Simulation summary

With HSE06 on r2SCAN+rVV10 geometries, we obtain for a free-standing (001) film of 2 cation layers cut from polar orthorhombic (Pca21) HfO2 (polar axis c, with 1 × (OH⁻ added on the positive face and H⁺ added on the negative face) per 26 Å² cell) (remark: not checked against measurements) a surface energy (mean of both faces, relative to the crystal and free H2O at 0 K) of 1.14 J/m2, an energy relative to the bulk monoclinic (P21/c) phase and free H2O at 0 K of 1007.0 meV per cation and an energy of the crystal that it was cut from relative to the bulk monoclinic (P21/c) phase of 72.4 meV per cation.

Calculations on a surface Zr atom (bonded to 6 O, and to O of the adsorbate; 1.4 Å below the adsorbate-free surface's top heavy atom; one of 3 alike) beside intact adsorbed Mo(CO)6 on bare monoclinic ZrO2(-111) (coverage 0.75 per nm²) with r2SCAN ΔSCF on r2SCAN+rVV10 geometries (remark: its lab check passed, but had no case like this; less sure, as electrons probably drifted into a level that the hole pulls down; less sure for a transition metal in a compound) yield a core-level Zr 3d5/2 binding-energy shift (relative to the substrate's own line) of 0.01 eV and a final-state (screening) part of the Zr 3d5/2 shift (relative to the substrate's own line) of -0.02 eV.

Calculations on an adlayer of dmpd on Ru(0001) (1.02 nm² cell, dmpd: 2,4-dimethylpentadienyl) with optB88-vdW//rev-vdW-DF2 (remark: not checked against measurements) yield a mean formation energy per adsorbate (1.0 per nm², against CH4(g) and H2(g)) of 4.18 eV, a mean formation energy per adsorbate (2.0 per nm², against CH4(g) and H2(g)) of 4.57 eV, a mean formation energy per adsorbate (2.9 per nm², against CH4(g) and H2(g)) of 5.37 eV and a mean formation energy per adsorbate (3.9 per nm², against CH4(g) and H2(g)) of 5.72 eV.

Calculations on the H2 adsorbate on the Al3Sc(111) slab with mixed Al–Sc termination and a pre-existing Al adlayer of 13.8 atoms/nm² (periodic surface cell of 1.16 square nanometres) with optB88-vdW//rev-vdW-DF2 (remark: the same calculation in rev-vdW-DF2 missed its lab check on clean surfaces; it binds differently on the clean surface) yield a change in adsorption energy from the clean surface (positive if weaker) of 0.21 eV.

With r2SCAN+rVV10, we obtain for the etch step (*Si)(*SiH)2SiH + HF(g) + NH3(g) → (*Si)(*SiH)2SiF + H2(g) + NH3(g) (HF replacing H, with NH3 as the proton's relay) on slab of Si(110) whose top-layer atoms are each capped with one H (lateral cell size: 1.25 nm²) a length of the new Si-F bond in the product of 1.62 Å.

With DFT (r2SCAN), we obtain for a Zn atom (neighbours O at 1.95, 2.00, 2.02 and 2.12 Å; nearest metal Zn at 2.80 Å; 1.88 Å from the defect) at an O vacancy (charge +1; the missing O was bonded to 1 In, 1 Ga and 2 Zn; nearest metals Ga at 1.8 Å, Zn at 1.9 Å, In at 2.5 Å, Zn at 2.8 Å and Ga at 3.6 Å) in amorphous InGaZnO4 (cooled at 3 K/ps) (remark: a learned potential made the glass; it may ionize in a larger cell; this form is never the stable one in HSE06) a net s spin on the atom (in its PAW sphere) of 0.009 electrons, a net p spin on the atom (in its PAW sphere) of 0.008 electrons and a net d spin on the atom (in its PAW sphere) of 0.011 electrons.

Calculations on a C atom (in C10H24MoN3; bonded to N and 3 C; one of 2 alike) of the adsorbed product of the step O-H* + Mo(NtBu)2(NMe2)2 → O-Mo(NtBu)2(NMe2)* + HNMe2 on hydroxyl-terminated α-Al2O3(0001) at a bridging OH coverage of 15.3 nm⁻² (adsorbate coverage of 0.73 per nm²) with r2SCAN+rVV10 (remark: the product may have lower forms) yield a bond length C-N of 1.44 Å, a shortest bond length C-C of 1.53 Å, a longest bond length C-C of 1.54 Å and a height above the adsorbate-free surface's top heavy atom of 3.5 Å.

With ωB97M-V//r2SCAN+rVV10, we obtain for the etch reaction CoCl2(s) + 2 CH4(g) → Co(CH3)2(g) + 2 HCl(g) of bulk crystalline CoCl2 [R-3m] (remark: only r2SCAN+rVV10 has a lab check's verdict) an overall reaction energy per atom removed of 6.37 eV.

With r2SCAN+rVV10 + harmonic transition-state theory on rescaled r2SCAN geometries and vibrations, we obtain for C migration by the interstitial mechanism in W [Im-3m] (under 1 bar each of CH4 and H2, as if the solution stayed dilute and no compound formed) (remark: the same calculation in r2SCAN missed its lab check on diffusivities) a log10 of the permeability in atoms/(m s) (100 °C) of -33.3, a log10 of the permeability in atoms/(m s) (400 °C) of -6.1 and a log10 of the permeability in atoms/(m s) (800 °C) of 6.8.

Calculations on InGaZnO4:Ta (R3m, 11.1% substitution on the Ga site, [Ta] = 1.4×10²¹ cm⁻³) (crystal with separate Ga and Zn layers, neutral dopants in a periodic supercell, undoped r2SCAN lattice parameters, without SOC) with HSE06 on r2SCAN geometries (remark: this method missed its lab check) yield a Fermi level above the valence band edge of 4.772 eV, a rise of the absorption edge of 1.784 eV, an optical effective mass of the electrons of 0.608 m_e and a unscreened plasma energy of 2.49 eV.

Calculations on an O atom (bonded to 2 Si at 1.64 to 1.65 Å with an angle of 141°; 0.4 Å into the Si from the interface) in a stack of SiO2/Si(001) stack (structure 3) with PBEsol ΔSCF on HSE06 geometries (remark: atoms' shifts narrowly missed their lab check; one small model of the interface; includes this model's interface dipole) yield a core-level O 1s binding-energy shift (relative to the mean line inside the amorphous SiO2) of -1.35 eV, an initial-state part of the O 1s shift (relative to the mean line inside the amorphous SiO2) of 0.02 eV and a final-state (screening) part of the O 1s shift (relative to the mean line inside the amorphous SiO2) of -1.37 eV.

Calculations on a free-standing 0.45 nm diameter [100] nanowire of PtSi [Pnma] (6 atoms per repeat, as Pt3Si3, 300 K, current along the wire) with PBEsol on rescaled r2SCAN geometries (remark: not checked against measurements; partly reconstructed from the ideal cut; gapped, so only thermal carriers conduct and the value is very unsure) yield a ballistic conductance of 0.0010 G₀, a ballistic conductance per cross-sectional area of 0.0005 ×10¹⁵ S/m², a ratio to the bulk's ballistic conductance per area of 0.0011 and a ratio to the bulk's conductivity (at the same constant relaxation time) of 0.0002.

Calculations on gaseous TiH2F2 (name: difluorodihydridotitanium) with ωB97M-V without VV10//ωB97X-D3(BJ) (remark: not checked against measurements) yield a mean static electronic polarizability of 5.83 Å³.

Calculations on O-deficient, Ca-doped monoclinic HfO2 (P21/c), 3.12% of cation sites holding Ca and 1.56% of O sites empty for charge neutrality (in-plane lattice fixed to the polar phase's (111) plane at -2% biaxial strain, most stable orientation of this phase, one Hf31CaO63 special quasirandom structure) with DFT-PBEsol (remark: not checked against measurements; the monoclinic phase is strongly distorted) yield a shortest edge of the pseudocubic cell of 5.026 Å, a middle edge of the pseudocubic cell of 5.141 Å and a longest edge of the pseudocubic cell of 5.345 Å.

Calculations on the etch step (*N)2SiF2 + FNO(g) → (*N)SiF3 + *N(NO) (FNO breaking the Si-N back bond; once the site has reacted with 1 HF; the site also has a dative bond to *NH2) on β-Si3N4(0001) with 6.0 × 10^14 cm⁻² NH2 and 6.0 × 10^14 cm⁻² NH (in-plane supercell area: 1.50 nm2) with RPBE//r2SCAN+rVV10 (remark: not checked against measurements) yield an adsorption energy before reaction (negative if bound) of -0.03 eV and a reaction energy (from the separated reactants to the product) of 0.73 eV.

Calculations on the aqueous cleavage of the Si-O bond of SiF2-O in the ring SiF2O(SiH2O) (a cluster model of strained SiO2) by water (extra explicit H2O: 3, medium: pure water, mechanism: associative) with ωB97M-V/SMD//B3LYP-D4 (remark: this method missed its lab check; in ωB97M-V/SMD it lies below a neighboring minimum, so is no barrier from that side) yield a Gibbs energy of the second transition state relative to the separated reactants (H transfer, 25 °C) of -36.0 kJ/mol and a Gibbs energy of the third transition state relative to the separated reactants (Si-O breaks and H transfer, 25 °C) of -45.2 kJ/mol.

Calculations on Sc3Cu4Ge4 [Immm] (r2SCAN structure, axes a < b < c) with LAK + Boltzmann transport with a constant mean free path (remark: not checked against measurements) yield a transverse orbital magnetoresistance Δρ/ρ (averaged over three axes, with field times mean free path at 100 T nm) of 1.2 %, a transverse orbital magnetoresistance Δρ/ρ (averaged over three axes, with field times mean free path at 1000 T nm) of 32 %, a longitudinal orbital magnetoresistance Δρ/ρ (averaged over three axes, with field times mean free path at 100 T nm) of 0.41 % and a longitudinal orbital magnetoresistance Δρ/ρ (averaged over three axes, with field times mean free path at 1000 T nm) of 7.0 %.

With r2SCAN+rVV10, we obtain for RP Ca3Ti2O7 ((001) film at 0% biaxial strain, space group Cmc21, the ideal Ruddlesden-Popper cell's axes a ≤ b) (remark: not checked against measurements) a lattice constant a of 3.824 Å, a lattice constant b of 3.824 Å, a lattice constant c of 19.352 Å, a volume per formula unit of 141.47 Å³ and a mean bond angle at the anions that join octahedra of 156.4 degrees.

Calculations on the reaction O-H* + SiMe2(nOct)(NMe2) → O-SiMe2(nOct)* + HNMe2 (SiMe2(nOct)(NMe2) = (dimethylamino)dimethyl(octyl)silane) on amorphous SiO2 with a methylated surface, used as a model of SiOCH, having 2.8 Si-CH3 and 1.4 OH per square nanometer (supercell area 2.90 nm², p_gas = 10 Pa) with transition-state theory on r2SCAN+rVV10 (remark: this method missed its lab check on sticking probabilities; one patch of a glass that a learned potential made; the slab may have a lower form) yield a log10 of the net rate per site in s⁻¹, ignoring competing reactions (150 °C) of -1.4, a log10 of the net rate per site in s⁻¹, ignoring competing reactions (250 °C) of -2.2, a log10 of the net rate per site in s⁻¹, ignoring competing reactions (350 °C) of -2.7 and a log10 of the net rate per site in s⁻¹, ignoring competing reactions (450 °C) of -3.0.

With PBE0-D3(BJ)//ωB97X-D3(BJ), we obtain for the gas-phase ligand exchange Mo((CH3)3CN)2(N(CH3)2)2 + Si2H6 → MoH((CH3)3CN)2(N(CH3)2) + CH3N(CH3)SiH2SiH3 (remark: not checked against measurements) an activation enthalpy at 298 K (from separated reactants, singlet path) of 30.8 kJ/mol.

Calculations on gaseous Ti(NH3) (name: amminetitanium) with ωB97M-V//ωB97X-D3(BJ) (remark: not checked against measurements) yield a vertical ionization energy of 5.27 eV and an adiabatic ionization energy of 5.27 eV.

Calculations on Cl⁻ formation from gaseous YCl2Br by electron-induced ion-pair dissociation, leaving YClBr⁺ with r2SCAN-D4//ωB97X-D3(BJ) (remark: not checked against measurements) yield a thermochemical threshold energy at 0 K of 8.25 eV.

With r2SCAN + SOC, we obtain for LaZnGa [P6_3/mmc, hexagonal] (r2SCAN-optimized geometry) a product ρλ of resistivity and mean free path (constant mean free path, along a) of 28.5 ×10⁻¹⁶ Ω m², a product ρλ of resistivity and mean free path (constant mean free path, along c) of 37.7 ×10⁻¹⁶ Ω m² and a product ρλ of resistivity and mean free path (constant mean free path, from the conductivity's mean over directions) of 31.0 ×10⁻¹⁶ Ω m².

With RPBE//rev-vdW-DF2, we obtain for the loss of one H atom from adsorbed CCHCH2CHCCH2CH2CO to the Ir(111) surface, leaving CCHCH2CHCCHCH2CO* and H* an activation barrier from the adsorbed reactant of 1.08 eV.

With PBEsol ΔSCF on r2SCAN+rVV10 geometries, we obtain for a Cu atom (bonded to 2 N; one of 2 alike) of gaseous (N,N'-diisopropylacetamidinato)copper dimer ([Cu(iPr-amd)]2) (isolated molecule) (remark: its lab check passed, but lacked some of these elements; less sure for a transition metal in a compound) a core-level Cu 2p3/2 binding-energy shift (relative to Cu bonded to 2 O and 2 C in gaseous Cu(hfac)(vtms)) of -2.14 eV.

Calculations on an anatase TiO2 supercell of 8 formula units with 2 In and 2 Ta substituting for Ti (space group P-1, lowest-energy configuration sampled, fully relaxed at zero pressure, a ≤ b in the parent anatase frame, single domain, strain held fixed, 0 K) with DFT-PBEsol (remark: the same calculation in r2SCAN+rVV10 missed its lab check) yield a lowest principal static permittivity of 15.0, a middle principal static permittivity of 40.6 and a highest principal static permittivity of 51.8.

Calculations on wurtzite ZnO with Mg on 66.7% of the cation sites ((0001) film at +2% biaxial strain, one quasi-random Mg32Zn16O48 cell) with r2SCAN+rVV10 yield a mean Bader charge of Mg of 1.74 e, a mean Bader charge of Zn of 1.27 e and a mean Bader charge of O of -1.58 e.

Calculations on perovskite SrTiO3 with 1 Sc for Ti and 1 Nb for Ti in 4 formula units (lowest arrangement found, stress-free, space group P1, pseudocubic axes a ≤ b ≤ c, single domain at 0 K and fixed strain) with DFT (LDA) (remark: the same calculation in r2SCAN+rVV10 missed its lab check; functionals disagree on how polar it is; the cell is polar, so this may be a frozen ferroelectric's response; omits the quantum motion that keeps real SrTiO3 non-polar) yield a lowest principal static permittivity of 102, a middle principal static permittivity of 315 and a highest principal static permittivity of 468.

With rev-vdW-DF2, we obtain for the surface reaction CH2C(O)CHNCH* + O* ⟶ CH2C(O)CHNC* + OH* on the Cu(111) slab (remark: this method missed its lab check) an activation barrier from the separately adsorbed reactants of 0.33 eV.

Calculations on a Ga atom (bonded to 4 O; 2.98 Å from the defect) at interstitial H (charge -1; as a hydroxyl; nearest metals Ga at 2.6 Å, Ga at 2.6 Å, Ga at 2.8 Å, Ga at 2.8 Å and Ga at 2.9 Å) in amorphous form of Ga2O3 with HSE06 on r2SCAN geometries (remark: such values missed their lab check; a learned potential made the glass; metals trap two of the electrons, and in HSE06 such forms are almost never as stable as charge +1) yield a quadrupole coupling C_Q of ⁷¹Ga of -11.3 MHz.

Calculations on the reaction Cu(iPr-amd)* → Cu(CH3CH(CH2)NC(CH3)NCH(CH3)CH3)* + H* on Al-terminated θ-CuAl2(001) precovered with 3.8 CH3 per nm² (1.83 nm² cell, iPr-amd: N,N'-diisopropylacetamidinate) with RPBE//rev-vdW-DF2 (remark: the surface itself rearranges; the search may have missed a lower arrangement of the layer) yield an energy of the transition state relative to the gas-phase reactant of -0.69 eV and an energy of the transition state less that on the clean surface, both relative to the gas of 0.59 eV.

Calculations on cleavage of hydrogen from surface-bound CH2OH, with CHOH and H both staying adsorbed, on RuAl(100) terminated by aluminum with rev-vdW-DF2 yield a C-H distance in the transition state (breaking bond) of 1.78 Å, a magnitude of the transition state's imaginary frequency (rigid slab) of 618 cm-1, a net Bader charge on the adsorbate in the transition state of -1.33 e and a zero-point correction to the forward barrier of -0.22 eV.